According to r2SCAN+rVV10, Cl6NpSc (No. 12) has a CB effective mass mn* within the layers of 1.8 mₑ, an electron effective mass for density of states calculations of 2.0 mₑ, a conduction-band effective DOS at 300 K of 6.8e+19 cm^-3, a gap to the next-higher conduction band in the same spin channel of 0.06 eV, an energy separation to the opposite-spin conduction band minimum of 0.16 eV and an effective mass of holes of 7.0 mₑ.
At the r2SCAN+rVV10 level, CaCl2I (No. 2) shows a CB effective mass mn* within the layers of 0.77 mₑ, an electron effective mass for density of states calculations of 2.6 mₑ, a conduction-band effective DOS at 300 K of 1e+20 cm^-3, a splitting between the lowest and second-lowest conduction bands of 2.84 eV, an effective mass of holes of 3.5 mₑ and an in-plane mh* of 2.3 mₑ.
According to r2SCAN+rVV10, Br2GeN2 (No. 12) has a CB effective mass mn* within the layers of 0.31 mₑ, an electron effective mass for density of states calculations of 0.90 mₑ, a conduction-band effective DOS at 300 K of 2.1e+19 cm^-3, a splitting between the lowest and second-lowest conduction bands of 0.98 eV, an effective mass of holes of 1.9 mₑ and an in-plane mh* of 1.3 mₑ.
According to r2SCAN+rVV10, AlF4Ga (No. 12) has a CB effective mass mn* within the layers of 0.54 mₑ, an electron effective mass for density of states calculations of 1.1 mₑ, a conduction-band effective DOS at 300 K of 2.8e+19 cm^-3, a splitting between the lowest and second-lowest conduction bands of 0.20 eV, an effective mass of holes of 4.6 mₑ and an in-plane mh* of 3.1 mₑ.
At the r2SCAN+rVV10 level, BaFS2Sb (No. 2) shows a CB effective mass mn* within the layers of 0.39 mₑ, an electron effective mass for density of states calculations of 1.2 mₑ, a conduction-band effective DOS at 300 K of 3.2e+19 cm^-3, a splitting between the lowest and second-lowest conduction bands of 0.37 eV, an effective mass of holes of 4.4 mₑ and an in-plane mh* of 3.1 mₑ.
At the r2SCAN+rVV10 level, F2NbS2 (No. 2) shows a CB effective mass mn* within the layers of 2.2 mₑ, an electron effective mass for density of states calculations of 5.5 mₑ, a conduction-band effective DOS at 300 K of 3.3e+20 cm^-3, a splitting between the lowest and second-lowest conduction bands of 0.49 eV, an effective mass of holes of 7.1 mₑ and an in-plane mh* of 12 mₑ.
At the r2SCAN+rVV10 level, I4NaSb (No. 12) shows a CB effective mass mn* within the layers of 0.31 mₑ, an electron effective mass for density of states calculations of 0.52 mₑ, a conduction-band effective DOS at 300 K of 9.3e+18 cm^-3, a splitting between the lowest and second-lowest conduction bands of 0.49 eV, an effective mass of holes of 1.5 mₑ and an in-plane mh* of 1.5 mₑ.
At the r2SCAN+rVV10 level, herzenbergite (SSn) shows a CB effective mass mn* within the layers of 0.20 mₑ, an electron effective mass for density of states calculations of 0.46 mₑ, a conduction-band effective DOS at 300 K of 7.7e+18 cm^-3, a splitting between the lowest and second-lowest conduction bands of 0.72 eV, an effective mass of holes of 0.48 mₑ and an in-plane mh* of 0.33 mₑ. In experiments on it, the hole mass is 0.95 m_e (orthorhombic, density-of-states).
According to r2SCAN+rVV10, Sb2O3 (C2/m) has a CB effective mass mn* within the layers of 0.44 mₑ, an electron effective mass for density of states calculations of 0.91 mₑ, a conduction-band effective DOS at 300 K of 2.2e+19 cm^-3, a splitting between the lowest and second-lowest conduction bands of 1.28 eV, an effective mass of holes of 0.43 mₑ and an in-plane mh* of 0.35 mₑ.
At the r2SCAN+U+rVV10 level, Cl6Mn2Ni (No. 12) shows a CB effective mass mn* within the layers of 4.9 mₑ, an electron effective mass for density of states calculations of 13 mₑ, a conduction-band effective DOS at 300 K of 1.2e+21 cm^-3, a gap to the next-higher conduction band in the same spin channel of 0.00 eV, an effective mass of holes of 4.0 mₑ and an in-plane mh* of 2.9 mₑ.
According to r2SCAN+rVV10, C34H28CoN4O10 (No. 2) has a CB effective mass mn* within the layers of 6.0 mₑ, an electron effective mass for density of states calculations of 9.2 mₑ, a conduction-band effective DOS at 300 K of 7e+20 cm^-3, a gap to the next-higher conduction band in the same spin channel of 0.53 eV, an energy separation to the opposite-spin conduction band minimum of 0.00 eV and an effective mass of holes of 19 mₑ.
According to r2SCAN+rVV10, NaInGe2Cl8 (P-1) has a CB effective mass mn* within the layers of 2.7 mₑ, an electron effective mass for density of states calculations of 5.0 mₑ, a conduction-band effective DOS at 300 K of 2.8e+20 cm^-3, a splitting between the lowest and second-lowest conduction bands of 1.04 eV, an effective mass of holes of 2.1 mₑ and an in-plane mh* of 2.6 mₑ.